{"formula": "4H-SiC", "sg": "P63mc", "case": "vanadium (V, which isn't a vacancy) on Si's site next to interstitial H, 4H polytype, charge -1, spin 1/2, on the hexagonal site of Si, about Cs symmetry, nucleus: C with 3 Si at 1.85 to 1.88 Å and 1 V at 1.97 Å, 1.97 Å from the atom with the most spin", "xc": "PBEsol on HSE06 geometries", "remark": "a mean over unlike nuclei or directions", "¹³C Fermi contact term a [MHz]": -12.4, "axial component b of the carbon-13 hyperfine tensor (A∥ = a + 2b) [MHz]": 0.16, "spin-up minus spin-down electron count in the atom's Voronoi cell [electrons]": -0.014}
{"formula": "C", "sg": "Fd-3m", "case": "S on C's site next to interstitial H, charge 0, spin 1/2, about Cs symmetry, nucleus: C with 4 C at 1.53 to 1.56 Å, 3.06 Å from the atom with the most spin, mean of 2 alike", "xc": "r2SCAN on HSE06 geometries", "remark": "in a test radical the isotropic part was over 25% off the all-electron value", "¹³C Fermi contact term a [MHz]": 39.1, "axial component b of the carbon-13 hyperfine tensor (A∥ = a + 2b) [MHz]": 0.79}